Compound & Symmetry & Case & Functional & Remark & Result \\
\hline
Au2Ga2Se3S & C2 & - & r²SCAN & - & Au root mean square displacement (1D RMSD) at 298 K 0.152 Å; Ga root mean square displacement (1D RMSD) at 298 K 0.116 Å; Se root mean square displacement (1D RMSD) at 298 K 0.115 Å; S root mean square displacement (1D RMSD) at 298 K 0.123 Å \\
As$_{2}$CaGa$_{2}$O$_{7}$ & R32, No. 155 & - & r²SCAN & - & Ca root mean square displacement (1D RMSD) at 298 K 0.098 Å; Ga root mean square displacement (1D RMSD) at 298 K 0.093 Å; As root mean square displacement (1D RMSD) at 298 K 0.093 Å; O root mean square displacement (1D RMSD) at 298 K 0.130 Å \\
Ag$_{3}$Mg$_{4}$F$_{12}$ (silver magnesium fluoride) & Im$\bar{3}$, No. 204 & - & HSE06 & - & largest unsigned sphere-projected magnetic moment among silver sites 0.26 μB \\
Co$_{2}$IrPtTi$_{2}$Zn$_{2}$ & P$\bar{4}$m2, No. 115 & - & r2SCAN with spin–orbit coupling & - & local orbital moment on Ir for spin quantisation along the c axis 0.019 μB; local orbital moment on Pt for spin quantisation along the c axis 0.010 μB; m$_{orb}$(Ir) for M ∥ [110] 0.018 μB; m$_{orb}$(Pt) for M ∥ [110] 0.010 μB \\
Rb$_{2}$RhS$_{2}$ (rubidium rhodium sulfide) & Immm, No. 71 & - & r2SCAN+rVV10 shifted to the HSE06 gap & - & calculated energy difference ΔE (absorption onset minus band gap) 0.07 eV \\
spurrite (CCa$_{5}$O$_{11}$Si$_{2}$) & - & vacancy on the O sublattice, reduced coordinates (0.03, 0.15, 0.62), position 4e & HSE06 & further charges may be stable & (2+/0) level relative to the valence band maximum 3.43 eV; (2+/0) level's depth below the conduction band minimum 2.96 eV \\
Zr3FeZn2 & Cmmm & - & r²SCAN & - & magnetic Curie temperature 470 K; energy span of the magnon dispersion 343 meV \\
CuMg$_{2}$GaSe$_{4}$ (copper magnesium gallium selenide) & I$\bar{4}$2m, No. 121 & - & GW (G₀W₀@r2SCAN) & - & calculated minimum direct energy gap 2.41 eV; calculated electronic band gap E$_{g}$ with SOC included 2.39 eV; calculated minimum direct band gap with spin-orbit coupling 2.39 eV \\
Zr$_{2}$Zn intermetallic & I4/mmm, No. 139 & neutral vacancy on the Zr sublattice, Zr-rich conditions & r²SCAN & ends as Zn on Zr's site beside a vacancy of Zn & change in net magnetisation 0.0 μB \\
Ba$_{2}$BeNpSe$_{5}$ (barium beryllium neptunium selenide) & Cmc2$_{1}$, No. 36 & - & r2SCAN+rVV10 & - & energy above hull (E$_{hull}$) 31 meV atom⁻¹ \\
TlMnPuBr$_{6}$ (thallium manganese plutonium bromide) & P$\bar{3}$1c, No. 163 & - & r2SCAN+U+rVV10 & - & net magnetic moment μ 0.0 μB per atom \\
Cs2CoVS4 & Fddd & - & r2SCAN+rVV10 shifted to the HSE06 gap & - & direct optical absorption coefficient α at λ = 589 nm 5.2 per μm \\
AgBaFS & P4/nmm, No. 129 & Ba antisite on the Ag site, at the chemical potential limit most favorable to the defect & r2SCAN with HSE06 band edges & further charges may be stable & charge-state +1 formation energy (E$_{F}$ at the VB maximum) 1.04 eV \\
SrFe$_{2}$Ga$_{9}$ intermetallic & P6/mmm, No. 191 & - & r2SCAN with spin–orbit coupling & - & magnetic anisotropy energy density 0.050 MJ/m³; magnetocrystalline anisotropy energy 0.032 meV per magnetic atom \\
FHfKS$_{2}$ & P2$_{1}$/m, No. 11 & vanadium substituting for Hf, at the chemical potential limit most favorable to the defect & r2SCAN with HSE06 band edges & - & formation energy with the Fermi level at midgap 0.92 eV \\
Ag$_{3}$SbSe$_{4}$ & Pmn2$_{1}$, No. 31 & - & r2SCAN+rVV10 shifted to the HSE06 gap & - & threshold energy for direct absorption of 10 per micrometer 1.66 eV \\
Rb$_{3}$K$_{2}$OsO$_{6}$ (rubidium potassium osmium oxide) & C2/m, No. 12 & osmium-189 Mössbauer spectra & r²SCAN & - & nuclear quadrupole coupling constant of osmium 13.93 mm/s; Os-site V$_{zz}$ 19.6 ×10²¹ V/m²; Os-site field-gradient asymmetry parameter 0.03 \\
Hf$_{2}$AuGa$_{3}$ intermetallic & Cm, No. 8 & - & r²SCAN & - & Au-site V$_{zz}$ 15.2 ×10²¹ V/m²; Au-site field-gradient asymmetry parameter 0.45; Au quadrupolar coupling magnitude 201 MHz; position of the highest-frequency peak in the gold NQR spectrum 104 MHz \\
B$_{2}$BeNa$_{2}$O$_{5}$ & C2/c, No. 15 & positive charge carriers (holes) & HSE06 with spin–orbit coupling & The holes are so heavy that they may hop rather than move in bands, which the calculation assumes & absolute Seebeck coefficient S(T = 300 K) at doping level N = 1e+18 cm⁻³ 792 μV K⁻¹; absolute Seebeck coefficient S(T = 300 K) at doping level N = 1e+19 cm⁻³ 593 μV K⁻¹; absolute Seebeck coefficient S(T = 300 K) at doping level N = 1e+20 cm⁻³ 395 μV K⁻¹; absolute Seebeck coefficient S(T = 300 K) at doping level N = 1e+21 cm⁻³ 199 μV K⁻¹ \\
MgFeNi2C & P4/mmm & - & r²SCAN & - & universal anisotropy factor A$_{U}$ 0.41 \\
PbS(100) with a CdTe(100) overlayer & - & - & r2SCAN+rVV10 with HSE06 band edges & this method missed its lab check & valence band offset (CdTe relative to PbS) -0.08 eV; conduction band offset (CdTe relative to PbS) 0.91 eV \\
Fe$_{3}$Rh$_{4}$ intermetallic & I4/mmm, No. 139 & - & r2SCAN with spin–orbit coupling & - & magnetic anisotropy energy density -1.07 MJ/m³; magnetocrystalline anisotropy energy -0.21 meV per magnetic atom \\
LaYSb & P4/nmm & - & r2SCAN+rVV10 & - & Sb-site V$_{zz}$ 2.23 ×10²¹ V/m²; Sb quadrupolar coupling magnitude 29.3 MHz; position of the highest-frequency peak in the antimony NQR spectrum 8.79 MHz \\
ZnBe3Te4 & P-43m & interstitial Be & r2SCAN with HSE06 band edges & further charges may be stable & zero-phonon transition energy for hole capture by the q = 0 defect 1.39 eV; structural relaxation energy after a defect of charge 0 captures a hole 0.18 eV; ⟨ħω⟩ (h⁺ capture, initial q = 0) 48 meV; emission peak energy for radiative hole capture in charge state 0 1.21 eV; 300 K emission peak width (FWHM) for capture of a VBM hole by the 0 charge state 0.25 eV \\